Calculated properties

| Compound | Symmetry | Theory | Remark | Mixing energy relative to InGaSb$_{2}$ and InGaAs$_{2}$ in the R3m structure [meV atom⁻¹] |
|---|---|---|---|---|
| ordered In$_{0.5}$Ga$_{0.5}$Sb$_{0.25}$As$_{0.75}$ | #6 | PBE | - | 21.10 |
| Ga$_{3}$In$_{3}$Sb$_{2}$As$_{4}$ | #8 | PBE0 | doubtful: it includes the strain energy of another functional's geometry | 14.58 |